Computed values

PrIn2Sn (P4/mmm) / r2SCAN / ΔE_f -0.57 eV atom⁻¹
Ca2Ga3Si (Pmm2) / r2SCAN+rVV10 / ΔE_f -0.58 eV atom⁻¹
SrIr (Cmcm) / r2SCAN / ΔE_f -0.33 eV atom⁻¹
Na6UMo4O18 (P-1) / r2SCAN / ΔE_f -2.36 eV atom⁻¹
Cu2InBSe4 (I-42m) / r2SCAN / ΔE_f -0.35 eV atom⁻¹
Lu24Cu7WO48 (P1) / r2SCAN+U / ΔE_f -3.14 eV atom⁻¹
LaTi7Ta8C16 (P-1) / PBEsol / ΔE_f -0.67 eV atom⁻¹
Zn4Ti5SnO16 (Cm) / r2SCANh / ΔE_f -2.62 eV atom⁻¹